Calculated properties

HISS + transition-state theory with r2SCAN prefactors run on an O vacancy in amorphous InGaZnO4 of low density (5.24 g/cm³), 168-atom sample no. 3 (remark: a learned potential made the glass; not checked against measurements; corrected for the glass's own relaxation) finished: log10 of the defect diffusivity in cm²/s, charge +2, 100 °C = -25.7, log10 of the defect diffusivity in cm²/s, charge +2, 200 °C = -20.0, log10 of the defect diffusivity in cm²/s, charge +2, 300 °C = -16.3, log10 of the defect diffusivity in cm²/s, charge +2, 400 °C = -13.8